First-principles data

| Formula | Symmetry | Theory | Result | observed |
|---|---|---|---|---|
| RuC3O3Br2 | C2/m | r2SCAN+rVV10 | density 3.37 g/cm³; energy above competing phases 47 meV/atom; cohesive energy 5.36 eV/atom | - |
| ThRh2B2 | Fddd | r2SCAN | density 10.30 g/cm³; energy above competing phases 122 meV/atom; cohesive energy 6.55 eV/atom; states at Fermi level 0.51 per eV per atom | - |
| Si2NH7 | P21 | r2SCAN+D4 | density 1.10 g/cm³; energy above competing phases 68 meV/atom | - |
| CoNi2Be4B3 | Cmc21 | PBE | density 4.99 g/cm³; energy above competing phases 70 meV/atom; cohesive energy 5.04 eV/atom; states at Fermi level 0.37 per eV per atom | - |
| Fe2(OH)3Br | Pm | r2SCAN+rVV10 | density 3.81 g/cm³; energy above competing phases 80 meV/atom; cohesive energy 4.06 eV/atom | - |
| CrVO3 | R32 | r2SCAN+U | density 5.04 g/cm³; energy above competing phases 0 meV/atom | - |
| RbAuTe | Pmma | r2SCAN | density 5.76 g/cm³; energy above competing phases 12 meV/atom; cohesive energy 2.92 eV/atom | - |
| Cs2NaTiF6 | Fm-3m | r2SCAN | density 4.45 g/cm³; energy above competing phases -50 meV/atom; cohesive energy 4.59 eV/atom | - |
| LuIr5 | F-43m | PBE | density 18.89 g/cm³; energy above competing phases 368 meV/atom; cohesive energy 6.84 eV/atom; states at Fermi level 1.50 per eV per atom | - |
| Ba2CeTiO6 | Fm-3m | r2SCAN | density 6.22 g/cm³; cohesive energy 6.38 eV/atom | - |
| Cs2Nb3Tc3S6 | P-6 | r2SCAN+rVV10 | density 5.16 g/cm³; cohesive energy 5.38 eV/atom | - |
| Lu3Ni3Pb4 | I-43d | r2SCAN | density 11.71 g/cm³; energy above competing phases 81 meV/atom; cohesive energy 4.13 eV/atom; states at Fermi level 0.84 per eV per atom | - |
| CePO4 | Cmcm | r2SCAN+U | density 5.65 g/cm³; energy above competing phases 392 meV/atom | CePO4 (P21/c): density 5.22 g/cm³ (298 K) |
| Cs2HgPtCl6 | I4/mmm | r2SCAN | density 4.72 g/cm³; energy above competing phases 23 meV/atom; cohesive energy 2.91 eV/atom | - |
| Na3Sr3AlP4 | P63mc | r2SCAN+rVV10 | density 2.88 g/cm³; energy above competing phases -24 meV/atom; cohesive energy 3.48 eV/atom | - |
| NaB2F7 | C2 | r2SCAN | density 2.15 g/cm³; energy above competing phases 5 meV/atom; cohesive energy 5.06 eV/atom | - |
| Li2Ga | Cmcm | PBE | density 2.98 g/cm³; energy above competing phases -10 meV/atom; cohesive energy 2.25 eV/atom; states at Fermi level 0.25 per eV per atom | - |
| CoMn2F6 | P42/mnm | r2SCAN+U | density 4.11 g/cm³; energy above competing phases 1 meV/atom | - |
| LaI | P-6m2 | r2SCAN+rVV10 | density 6.57 g/cm³; cohesive energy 4.09 eV/atom; states at Fermi level 0.336 per eV per atom | - |
| Y3Pt3BiSb2 | I-4m2 | PBE | density 9.77 g/cm³; energy above competing phases 1 meV/atom; cohesive energy 5.28 eV/atom; states at Fermi level 0.005 per eV per atom | - |
| RbLi2Au2 | I4/mmm | r2SCAN | density 6.87 g/cm³; cohesive energy 2.51 eV/atom; states at Fermi level 0.38 per eV per atom | - |
| MnOsO4 | P2/c | r2SCAN+U | density 7.76 g/cm³; states at Fermi level 0.068 per eV per atom | - |
| VI2 | Pnma | r2SCAN+rVV10 | density 5.36 g/cm³; energy above competing phases 38 meV/atom; cohesive energy 3.43 eV/atom | VI2 (P-3m1): density 5 g/cm³ (273 K), cohesive energy 3.4 eV per atom (heats of formation) |
| CoRuO4 | I41md | r2SCAN | density 6.54 g/cm³; cohesive energy 4.91 eV/atom; states at Fermi level 0.36 per eV per atom | - |